DFT results

| compound | space group | system | functional | mean IS (vs. metallic Ru) [mm/s] |
|---|---|---|---|---|
| La2Ru3Si5 | Ibam | 99Ru Mössbauer spectrum | r2SCAN | -0.30 |
| CaRu3V2 | P4/mmm | ruthenium-99 Mössbauer spectra | r2SCAN | 0.03 |